ordered Sn0.5Si0.375Ge0.125O2 (Pmm2) by rigid-ion Morse (force field) (remark: doubtful: the cell and its end members may not have kept one structure) => energy of mixing from SnGeO4 and SnSiO4 in the I41md structure 2.815 meV/atom